Computed values

Formula  Space group  Method  Average DOS within approximately ±0.4 eV of the Fermi level [states/eV per atom]
manganese cobalt silicide MnCoSi₂  No. 123  r2SCAN  0.273